| Formula | Space group | Case | observed | Theory | Result |
|---|---|---|---|---|---|
| Cs$_3$Sb$_2$I$_9$ | #164 | - | - | HSE06 | calculated least direct gap 1.87 eV |
| La-Mg-Sn compound LaMgSn | #62 | no spin | - | r2SCAN | volume 28.4 Å³/atom |
| barium europium hafnium oxide Ba$_2$Eu$_2$Hf$_3$O$_{10}$ | #139 | - | - | PBE | volume 15.1 Å³/atom |
| thorium rhodium silicide Th$_2$Rh$_3$Si$_5$ | #72 | - | - | PBE | density 8.74 g/cm³; energy above competing phases -46 meV/atom; cohesive energy 6.26 eV/atom; states at Fermi level 0.34 per eV per atom |
| RaBaPbTeO6 | R3 | - | - | HSE06 | volume 16.4 Å³/atom |
| BaCrSe3 | P63/mmc | - | - | r2SCAN | largest atomic moment 2.75 μB; magnetisation 0.00 T; size of the spin polarisation at Fermi level 0.0 %; lead of parallel spins over the best other order -13 meV per magnetic atom |
| sodium bismuth cadmium oxide Na$_3$BiCdO$_5$ | #2 | compare: mixture | - | PBEsol against the same mixture | energy in PBEsol above the mixture of its competing phases -1 meV per atom |
| cesium sodium phosphide CsNa$_2$P | #187 | - | - | LAK | density 2.54 g/cm³; energy above competing phases 113 meV/atom; states at Fermi level 0.07 per eV per atom |
| magnesium nickel platinum oxide Mg$_4$Ni$_2$PtO$_8$ | #47 | - | - | a test of r²SCAN+U's magnetic order (no splitting calculated) | mean altermagnetic splitting in HSE06 0.000 eV |
| Y-Sc-Mn compound YScMn$_4$ | #216 | - | - | r2SCAN | net moment 0.00 μB/atom |
| cadmium vanadium oxide CdV$_2$O$_6$ | #8 | - | CdV2O6 (C2/m): density 4280 kg/m³, or 4.28 g/cm³ | r²SCAN+rVV10 | density 4.84 g/cm³; energy above competing phases 61 meV/atom; cohesive energy 5.42 eV/atom |
| Li3MoBr6 | R3m | - | - | r²SCAN+D4 | energy of formation -1.30 eV/atom |
| Fe$_6$NbGe$_4$Si$_2$ | #191 | - | - | PBE | density 7.66 g/cm³; energy above competing phases 17 meV/atom; cohesive energy 4.94 eV/atom; states at Fermi level 0.97 per eV per atom |
| BaSi(BO3)2 | R-3 | - | - | HSE06 | calculated least direct gap 6.71 eV |
| ilmenite-type TiSnO3 | R-3 | - | - | r²SCAN+rVV10 | density 4.69 g/cm³; energy above competing phases 27 meV/atom; cohesive energy 5.97 eV/atom |
| TaO2F | Pc | - | TaO2F (Pm-3m): optical gap 4.1 eV (powder, diffuse reflectance) | HSE06 | calculated band gap 5.67 eV |